HSE06 run on In₃GaPAs₃ [#8], (010) slab, t_film = 8.4 Å finished: ionization potential = 5.43 eV
r²SCAN+D3(BJ)-ATM run on tin zinc sulfide SnZnS₂, indium atom occupying a zinc lattice site in a sheet, 1/8 substitution (remark: doubtful) finished: ionization potential = 5.17 eV
r2SCAN run on Ni2P2O7 [C2/m], (110) surface, 14.9 Å film (remark: not the ground state) finished: ionization potential = 7.00 eV
MS2 run on ramsdellite titanium dioxide, (100) slab, t_film = 18.8 Å finished: ionization potential = 8.11 eV [observed: TiO2 (phase not stated): ionisation energy 7.3 eV]
PBEsol run on CoCl₃ (cobalt(III) chloride), neutral cobalt-site vacancy in a sheet, 32-atom host supercell finished: ionization potential = 6.65 eV
HISS run on SrFeO₆I [#149], (112̄0) slab, t_film = 7.8 Å (remark: not the ground state) finished: ionization potential = 7.51 eV
HSE06 run on sodium lithium zinc selenide NaLiZnSe₂ [#12], (110) slab, t_film = 7.6 Å finished: ionization potential = 5.89 eV
vdW-DF3-opt2 run on TiP₂O₆F₂ [#147], 2D slab, 1-layer finished: ionization potential = 8.77 eV
r2SCAN run on cadmium mercury sulfide CdHg₂S₃ [#44], (100) slab, t_film = 4.1 Å finished: ionization potential = 5.88 eV
r2SCAN run on cesium tin mercury telluride Cs₂SnHg₂Te₄ [#12], (010) slab, t_film = 7.0 Å finished: ionization potential = 3.80 eV
optPBE-vdW run on Rb2MgCl2Br2 [I4/mmm], (001) surface, 8.4 Å film finished: ionization potential = 6.28 eV
HSE06 run on CsCaBr₃ (cesium calcium bromide) [#63], (100) slab, t_film = 4.3 Å finished: ionization potential = 7.68 eV
r²SCAN+rVV10 run on strontium scandium copper telluride SrScCuTe₃ [#63], (110) slab, t_film = 4.0 Å finished: ionization potential = 4.83 eV
r2SCAN run on K2TlBr3 [Immm], (001) surface, 7.0 Å film finished: ionization potential = 5.02 eV
MS-B86bl run on PdSnS4 [P2/m], sheet, 1 layer finished: ionization potential = 6.28 eV
r²SCAN+D3(BJ) run on ordered GaTe₀.₅Se₀.₅ [#156], 2D slab, 1-layer (remark: doubtful) finished: ionization potential = 5.34 eV
BEEF-vdW run on InGa5Te4S2 [Cm], sheet, 2 layers (remark: doubtful) finished: ionization potential = 5.54 eV
r2SCAN run on cadmium zinc telluride Cd₂ZnTe₃ [#5], (100) slab, t_film = 20.2 Å finished: ionization potential = 5.50 eV
LDA run on SbAlTe₃ [#11], (010) slab, t_film = 4.0 Å finished: ionization potential = 5.64 eV
LAK run on Na2TiO3 [C2/c], (001) surface, 10.0 Å film finished: ionization potential = 5.40 eV
HISS run on SiGe [P4122], (001) surface, 12.5 Å film, hydrogen-capped finished: ionization potential = 5.37 eV
HSE06 run on As₂O₃ (arsenic(III) oxide), 2D slab finished: ionization potential = 6.80 eV
HSE06 run on Sn₂S₃ (tin sesquisulfide), neutral tin-site vacancy (6-fold site) in a sheet, 30-atom host supercell (remark: doubtful) finished: ionization potential = 6.33 eV
HSE12 run on cesium barium iodide Cs₂BaI₄ [#12], (100) slab, t_film = 13.4 Å finished: ionization potential = 6.41 eV